First-principles data

Within r2SCAN, a (101) slab of fct iron platinum is found to have a specific surface energy of 1.85 J m-2.

Within r2SCAN, the (001) surface of stannite Cu2ZnGeS4 [I-42m] (remark: may be polar) is found to have a specific surface energy of 1.30 J m-2.

Cu3AsSe2S2 [No. 5] was studied in r2SCAN, where its modulus of elasticity in shear equals 30 GPa and its E equals 80 GPa.

The (001) surface of La2Ru [Pnma] was studied in r2SCAN, where its work function equals 2.49 eV.

KRbS [No. 216] was studied in AFQMC on cohesion (with the RPA's size correction), where its AFQMC cohesive energy equals 2.791 eV atom⁻¹ and its relative correlation contribution to the cohesive energy equals 37 %.

Within a photovoltaic cell's simulation (drift-diffusion, with HSE06's gap and AMSET on r2SCAN's bands), Cs4SiS4 [No. 137] is found to have an optical-to-electrical conversion efficiency under 405 nm laser irradiation of 0.00 %.

Within r2SCAN, the (10-2) surface of MnFeB [C2/m] is found to have a work function of 4.71 eV.

Within r2SCAN, a (110) slab of WSm2N4 [No. 70] is found to have a specific surface energy of 1.17 J m-2.